When a neutral Ga vacancy defect (site 4 of 4) in Ga4SSe3 (P3m1) (32-atom cell) is calculated with r2SCAN+D3(BJ) (remark: doubtful: the moment doesn't fit the electron count, so bands are partly filled on this k-mesh), the total spin magnetic moment of the cell is 0.556 μB and the largest local magnetic moment (spin contribution) is 0.047 μB.

We ran LAK on the (001) NaCl-type IK surface (18.0 Å film) and found that its valence band maximum below the vacuum level is 6.0 eV. When IK (Fm-3m) is measured, the ionisation energy is 7.3 eV (photoemission threshold).

We ran DFT-LDA on the (111) body-centered cubic Au surface (4.8 Å film) (remark: doubtful) and found that its DOS within ~0.2 eV of EF is 0.237 states/eV per atom.

We ran SevenNet-0+D3(BJ) (machine-learned potential) on 3R-S2W (R3m) and found that its enthalpy of formation is -1.0 eV per atom. Experimentally, S2W (P63/mmc) has a formation enthalpy of -62 kcal/mol, or -0.896 eV/atom (298 K).

When a freestanding sheet of Ge2S4Se3Sn2Te is calculated with rev-vdW-DF2 (remark: doubtful), the work function φ is 5.8 eV.

When a neutral Hf vacancy defect (4-fold site) in Hf3O8Ti (I-42m) (24-atom cell, from the pure elements) is calculated with DFT (PBEsol) (remark: doubtful), the defect formation enthalpy ΔHf is 17.1 eV.

When a film with its surfaces parallel to the (001) planes of Au2Pd (about 12 Å thick, with Li for the outermost Au) is calculated with DFT (PBE), the work function φ is 2.7 eV.

When Ag4Co3Cu8Ni (P3m1) is calculated with DFT (PBEsol), the V/N is 13 Å3/atom.